With r2SCAN ΔSCF on HSE06 geometries, we obtain for a Hf atom (bonded to 7 O at 2.05 to 2.23 Å; 6.3 Å into the monoclinic HfO2 from the interface) in a stack of monoclinic HfO2(001) on amorphous SiO2 (remark: atoms' shifts narrowly missed their lab check; one small model of the interface; the frozen core made Hf's shifts 21% too large in test molecules) a core-level Hf 4f binding-energy shift (relative to the mean line inside the monoclinic HfO2) of -0.08 eV. With PBEsol ΔSCF on HSE06 geometries, we obtain for a Hf atom (bonded to 5 O at 1.95 to 2.12 Å; 2.8 Å into the amorphous HfO2 from the interface) in a stack of amorphous HfO2 on an amorphous InGaZnO4 substrate (remark: atoms' shifts narrowly missed their lab check; one small model of the interface; the frozen core made Hf's shifts 21% too large in test molecules) a core-level Hf 4f binding-energy shift (relative to the mean line inside the amorphous HfO2) of -0.16 eV, an initial-state part of the Hf 4f shift (relative to the mean line inside the amorphous HfO2) of -0.23 eV and a final-state (screening) part of the Hf 4f shift (relative to the mean line inside the amorphous HfO2) of 0.07 eV. Calculations on a Hf atom (bonded to 7 O at 2.10 to 2.31 Å; 3.0 Å into the amorphous Hf0.5Zr0.5O2 from the interface) in a stack of amorphous Hf0.5Zr0.5O2 on an amorphous SiO2 substrate with HSE06 ΔSCF (remark: atoms' shifts narrowly missed their lab check; one small model of the interface; the frozen core made Hf's shifts 21% too large in test molecules) yield a core-level Hf 4f binding-energy shift (relative to the mean line inside the amorphous Hf0.5Zr0.5O2) of 0.27 eV. Calculations on a Hf atom (bonded to 6 O at 2.00 to 2.31 Å and 1 F at 2.08 Å; bonded to the added F; 3.2 Å into the amorphous HfO2 from the electrode's outer plane) at interstitial F (2.5 Å into the amorphous HfO2 from the electrode's outer plane) in a stack of metal-insulator-metal stack (amorphous HfO2, TiN(001) electrodes, O excess of 5.2 atoms/nm²) with PBEsol ΔSCF on r2SCAN geometries (remark: atoms' shifts narrowly missed their lab check; one small model of the interface; the stack has a lower, rebuilt form; includes a wider rearrangement of the stack; atoms move off their sites; the frozen core made Hf's shifts 21% too large in test molecules) yield a core-level Hf 4f binding-energy shift (relative to the same atom without the defect) of 0.00 eV, an initial-state part of the Hf 4f shift (relative to the same atom without the defect) of 0.01 eV and a final-state (screening) part of the Hf 4f shift (relative to the same atom without the defect) of -0.01 eV. Calculations on a Hf atom (bonded to 6 O at 1.99 to 2.27 Å; 2.6 Å from the defect's centre; 5.1 Å into the amorphous HfO2 from the interface) at interstitial H (charge +1; 5.9 Å into the amorphous HfO2 from the interface) in a stack of amorphous HfO2 on monolayer MoS2 with r2SCAN ΔSCF on HSE06+D3(BJ) geometries (remark: atoms' shifts narrowly missed their lab check; one small model of the interface; the frozen core made Hf's shifts 21% too large in test molecules) yield a core-level Hf 4f binding-energy shift (relative to the mean line inside the amorphous HfO2 without the defect) of 0.21 eV. With PBEsol ΔSCF on HSE06 geometries, we obtain for a Hf atom (bonded to 6 O at 1.97 to 2.44 Å; 1.3 Å into the orthorhombic Hf0.5Zr0.5O2 from the interface) in a stack of o-phase Hf0.5Zr0.5O2(100) on an amorphous Al2O3 layer (remark: atoms' shifts narrowly missed their lab check; one small model of the interface; the alloy is an ordered stand-in; the frozen core made Hf's shifts 21% too large in test molecules) a core-level Hf 4f binding-energy shift (relative to the mean line inside the orthorhombic Hf0.5Zr0.5O2) of -0.12 eV, an initial-state part of the Hf 4f shift (relative to the mean line inside the orthorhombic Hf0.5Zr0.5O2) of -0.24 eV and a final-state (screening) part of the Hf 4f shift (relative to the mean line inside the orthorhombic Hf0.5Zr0.5O2) of 0.12 eV. With r2SCAN ΔSCF, we obtain for tantalum in an interstitial position (Ta_{i}) in monoclinic HfO2 (P21/c) (charge +1, atom: Hf with 7 O at 2.05 to 2.32 Å and 1 Ta at 2.57 Å, 2.6 Å from the defect) (remark: such values missed their lab check, which had only other elements; the frozen core may make Hf's shifts 10 to 20% too large; less sure, as charge may have moved towards the hole) a core-level Hf 4f binding-energy shift (relative to the perfect crystal) of -1.30 eV and a final-state (screening) part of the Hf 4f shift (relative to the perfect crystal) of -0.64 eV. Calculations on a Hf atom (bonded to 6 O at 1.95 to 2.43 Å; 2.0 Å from the defect's centre; 2.2 Å into the amorphous HfO2 from the interface) at an O dangling bond (backed by two Hf) (charge -1; 1.2 Å into the amorphous HfO2 from the interface) in a stack of amorphous HfO2 on monolayer WS2 with PBEsol ΔSCF on HSE06+D3(BJ) geometries (remark: atoms' shifts narrowly missed their lab check; one small model of the interface; the frozen core made Hf's shifts 21% too large in test molecules) yield a core-level Hf 4f binding-energy shift (relative to the same atom without the defect) of -0.51 eV, an initial-state part of the Hf 4f shift (relative to the same atom without the defect) of -0.50 eV and a final-state (screening) part of the Hf 4f shift (relative to the same atom without the defect) of -0.01 eV. With r2SCAN ΔSCF, we obtain for a sulfur-for-oxygen substitution (S_{O}) in Hf1 O4 Zr1 (Pc) (polar orthorhombic phase, Hf and Zr in alternate (001) planes, charge +2, on the O site with 2 Hf at 2.04 to 2.13 Å and 1 Zr at 2.17 Å, atom: Hf with 6 O at 1.97 to 2.20 Å and 1 S at 2.45 Å, 2.4 Å from the defect) (remark: such values missed their lab check, which had only other elements; the frozen core may make Hf's shifts 10 to 20% too large) a core-level Hf 4f binding-energy shift (relative to the perfect crystal) of 0.11 eV, an initial-state part of the Hf 4f shift (relative to the perfect crystal) of 0.19 eV and a final-state (screening) part of the Hf 4f shift (relative to the perfect crystal) of -0.08 eV. With r2SCAN ΔSCF on HSE06 geometries, we obtain for a Hf atom (bonded to 5 O at 1.96 to 2.11 Å; 2.0 Å into the amorphous HfO2 from the interface) in a stack of HfO2 on InP(001) with In termination (remark: atoms' shifts narrowly missed their lab check; one small model of the interface; the frozen core made Hf's shifts 21% too large in test molecules) a core-level Hf 4f binding-energy shift (relative to the mean line inside the amorphous HfO2) of -0.30 eV. With PBEsol ΔSCF on HSE06 geometries, we obtain for a Hf atom (bonded to 5 O at 1.95 to 2.15 Å and 1 F at 2.17 Å; bonded to the added F; 1.5 Å into the amorphous HfO2 from the interface) at an O vacancy with added F (charge +1; 0.6 Å into the amorphous In3GaZn2O8 from the interface) in a stack of amorphous HfO2 on an amorphous In3GaZn2O8 substrate (remark: atoms' shifts narrowly missed their lab check; one small model of the interface; includes a wider rearrangement of the stack; the frozen core made Hf's shifts 21% too large in test molecules) a core-level Hf 4f binding-energy shift (relative to the same atom without the defect) of 0.37 eV, an initial-state part of the Hf 4f shift (relative to the same atom without the defect) of 0.33 eV and a final-state (screening) part of the Hf 4f shift (relative to the same atom without the defect) of 0.04 eV. Calculations on a Hf atom (bonded to 4 O at 1.94 to 2.11 Å; 2.0 Å from the defect's centre; 0.7 Å into the amorphous HfO2 from the interface) at an O vacancy (charge 0; 1.0 Å into the amorphous Al2O3 from the interface) in a stack of amorphous HfO2 on amorphous Al2O3 with r2SCAN ΔSCF on HSE06 geometries (remark: atoms' shifts narrowly missed their lab check; one small model of the interface; the frozen core made Hf's shifts 21% too large in test molecules) yield a core-level Hf 4f binding-energy shift (relative to the mean line inside the amorphous HfO2 without the defect) of -0.53 eV.